{"formula": "reaction MoI4* + SiCl3* → MoI3* + SiCl3I* on the Si-terminated Mo5Si3(110) surface", "xc": "rev-vdW-DF2", "remark": "this method puts whole depositions too far uphill", "reaction energy E_rxn, non-interacting separate adsorbates [eV]": -0.47}
{"formula": "tetragonal (P42/nmc) ZrO2 with Al on 12.5% of the cation sites and compensating vacancies on 3.12% of the O sites", "case": "clamped to the polar phase's (001) plane at 0% biaxial strain, in its own lowest orientation, one quasi-random Zr28Al4O62 cell", "xc": "LDA", "remark": "not checked against measurements; the tetragonal cell is distorted, and is tetragonal only on average", "pseudocubic lattice parameter, shortest axis [Å]": 4.984, "intermediate-length cell edge in the pseudocubic setting [Å]": 5.015, "long-axis lattice parameter of the pseudocubic cell [Å]": 5.170}
{"formula": "ruthenium metal", "sg": "P6_3/mmc", "case": "solute element Co at the (0001)-oriented free surface, close-packed A step with fourfold microfacet, stepped (01-19) without reconstruction (A and B steps alternate, average terrace width 10.5 Å), substitutional Co_Ru in the topmost layer at the terrace center, 8.1 Å of step per Co", "xc": "LDA on rescaled PBEsol geometries", "magnetic moment on the Co atom [μB]": 0.6}
{"formula": "SiO2 on the polar faces of 4H-SiC", "case": "C atom (bonded to 3 Si at 1.78 Å; 2.0 Å from the defect's centre; 3.2 Å into the 4H-SiC from the interface at the C face (000-1) of 4H-SiC) at a Si vacancy (charge -3; spin moment 1 μB; 3.8 Å into the 4H-SiC from the interface at the C face (000-1) of 4H-SiC) in a stack", "xc": "r2SCAN ΔSCF on HSE06 geometries", "remark": "atoms' shifts narrowly missed their lab check; one small model of the interface; the mean of any spin-split line", "C 1s core-level shift relative to the mean binding energy inside defect-free 4H-SiC [eV]": -3.05}